Compound; Space group; Method; Mean separation ⟨d⟩ between lutetium and its 6 closest neighbors [Å]
lanthanum lutetium oxide; Pmn21, #31; r2SCAN; 2.326